Simulation summary

## TaBr5* on Al-terminated Al3Ta(110)
rev-vdW-DF2 results
zero-point energy change on adsorption: 0.01 eV
net Bader charge on the adsorbate: -1.83 e
work function change on adsorption (one adsorbate per 1.4 nm²): 0.97 eV
highest harmonic wavenumber of the adsorbate: 184 cm-1

## clean Ru(0001), reaction [C2H3O2]* + Hf(NMe2)4 → NMe2* + [C2H3O2]Hf(NMe2)3* (Hf(NMe2)4 = tetrakis(dimethylamido)hafnium) at a full inhibitor layer of acetic acid (bound by AcOH → C2H3O2* + ½ H2; 7.6 per nm²), less one molecule per cell,, 1.57 nm² cell
r2SCAN+rVV10 results
remark: not checked against measurements; a product has no bond to the surface, and might desorb
reaction energy (from the separated reactants to the adsorbed products): -0.76 eV

## gaseous GaClBr, name: bromochlorogallium
binary-encounter-Bethe (BEB) theory on Hartree-Fock orbitals with an ωB97M-V threshold results
remark: not checked against measurements
total electron-impact ionization cross section at 10 eV: 0.0894 Å²
total electron-impact ionization cross section at 12 eV: 0.368 Å²
total electron-impact ionization cross section at 15 eV: 1.84 Å²
total electron-impact ionization cross section at 20 eV: 4.42 Å²
total electron-impact ionization cross section at 30 eV: 7.43 Å²
total electron-impact ionization cross section at 50 eV: 9.62 Å²

## gas-phase dissociative ionization e⁻ + GeCl4(PMe3) → GeCl3(PMe3)⁺ + Cl + 2 e⁻
PBE0-D3(BJ)//ωB97X-D3(BJ) results
remark: not checked against measurements
thermochemical threshold energy at 0 K: 8.92 eV